Calculations on monoclinic Y2AlCo2Ir in C2/m, monoclinic with WC (remark: doubtful: it includes the strain energy of another functional's geometry) yield an energy relative to the composition-weighted average of Y2AlCo3 and Y2AlIr3 in their R-3m forms of -23.03 meV per atom.